Task: estimate the N12 result for K2AgAuTe2 (space group #187).
Answer: density of states N(E) averaged over approximately E_F ± 0.2 eV 0.031 states/eV per atom, isotropic shear modulus μ (Hill approximation) 14.21 GPa, Young's modulus E in the Hill approximation 36.16 GPa, elastic tensor component C11 76.58 GPa, elastic tensor component C12 38.99 GPa and elastic tensor component C13 8.53 GPa